formula; case; theory; remark; result
Si(111) surface with each topmost Si atom bonded to one H atom; etch step (*Si)SiH2(OH) + H2O(g) → *SiH + SiH2(OH)2(g) (H2O breaking the last Si-Si back bond), 1.15 nm² surface cell; HSE06-D3(BJ)//r²SCAN+rVV10; r2SCAN+rVV10 missed its lab check on barriers; "activation barrier (from the adsorbed state) 1.38 eV; transition-state energy (relative to the separated reactants) 1.01 eV; reverse barrier (from the adsorbed products) 1.81 eV"
hydroxylated (101) surface of α-cristobalite SiO2, 4.9 OH nm⁻², all single silanols; reaction O-H* + W(NtBu)2(NMe2)2 → O-W(NtBu)2(NMe2)* + HNMe2 (first ligand exchange), 1.63 nm² surface cell; HSE06-D3(BJ)//r²SCAN+rVV10; r2SCAN+rVV10 missed its lab check on barriers; "activation barrier (from the adsorbed state) 0.17 eV; transition-state energy (relative to the separated reactants) -1.07 eV; reverse barrier (from the adsorbed products) 0.65 eV; overall barrier (largest rise from any state to a later one, desorption included) 0.45 eV"